{"formula": "bare Ru(0001)", "case": "surface Ru atom (bonded to 9 Ru, and to Cl of the adsorbate; level with the adsorbate-free surface's top heavy atom; one of 5 alike) beside reacted WOCl4 (split into Cl3OW (on Ru) and Cl (on Ru)), coverage 0.99 per nm²", "xc": "RPBE ΔSCF on r²SCAN+rVV10 geometries", "remark": "its lab check passed, but had no case like this; other products may be lower", "Ru 3d5/2 binding energy (referenced to the Fermi level, calibrated to one measured line) [eV]": 279.74, "Ru 3d5/2 CLS relative to the substrate component [eV]": -0.26}